At the LAK on r2SCAN geometries level, a Zn atom (bonded to 4 O; 3.83 Å from the defect) at an O vacancy holding one H (charge -1; as H on metal; the missing O was bonded to 2 In and 2 Ga; nearest metals Ga at 1.8 Å, Ga at 2.3 Å, In at 2.5 Å, Zn at 3.4 Å and In at 3.5 Å) in a-InGaZnO₄ (cooling rate 270 K/ps) (remark: such values missed their lab check; a learned potential made the glass; the structure isn't a minimum in HSE06; it may ionize in a larger cell; metals trap two of the electrons, and in HSE06 such forms are almost never as stable as charge +1; includes a lasting rearrangement of the glass) shows a ⁶⁷Zn NQCC (C_Q) of 17.9 MHz.